Calculated properties

SnGeSi₂O₈ (space group Pm, no. 6) was studied in r2SCAN, where its computed largest gap near EF equals 3.032 eV and its computed gap between the highest occupied and lowest unoccupied levels equals 3.032 eV.
Within HSE06, a neutral O vacancy (site 5 of 6) in Pb3ZrTi2O9 (space group Pmm2) (30-atom cell) (remark: doubtful) is found to have a computed largest gap near EF of 1.734 eV.
S_N (next to 1 Al and 5 Sc) in AlSc₃N₄ (space group I4/mmm, no. 139) (1 of 16 replaced) was studied in WC, where its computed largest gap near EF equals 0.424 eV and its computed gap between the highest occupied and lowest unoccupied levels equals 0.000 eV.
Within PBE, a neutral Li vacancy (site 1 of 5) in Li5PCl2 (space group P2/m) (32-atom cell) is found to have a computed largest gap near EF of 1.621 eV and a computed gap between the highest occupied and lowest unoccupied levels of 0.000 eV.